DFT results

| Compound | Symmetry | System | measured | Functional | Theoretical VBM–CBM gap [eV] |
|---|---|---|---|---|---|
| Na2SnGeCl6 | R3 | - | - | PBEsol | 2.9 |
| Na4Be4AsP3 | I4mm | at p = 3 GPa | - | r²SCAN | 1.9 |
| AlPS4 | I-4 | (001) biaxial strain, ε = -2% | - | LDA | 2.2 |
| Cs2Y2MgZnSe6 | Amm2 | - | - | r²SCAN0 | 4.3 |
| CaMgAu2In2 | P-3m1 | on the lattice of SrMgAu2In2 | - | HSE06 | 0.0 |
| TaRh | Pmma | - | TaRh (phase not stated): band gap = 0 eV (a metal, no gap) | HISS | 0.0 |
| Pb2ZnSn3S6 | C2/m | in the unit cell of Pb2CdSn3S6 | - | optB88-vdW | 0.6 |
| AlSn3Cu2 | Fmm2 | - | - | HSE06 | 0.0 |
| tetragonal WO3 | P4/ncc | +2% biaxial strain in the (001) plane, other dimensions held | WO3 (P21/c): band gap = 2.8 eV (n-type) | HSE06 | 1.7 |
| LiAgTa2O6 | R3 | - | - | HISS | 4.6 |
| SrCoIn2 | Cmcm | - | - | HSE06 | 0.0 |
| chalcopyrite CuAlSe2 | - | (100) biaxial strain, ε = +1% | unstrained CuAlSe2 (chalcopyrite, I-42d): band gap = 2.7 eV (298 K) | ωB97X | 6.7 |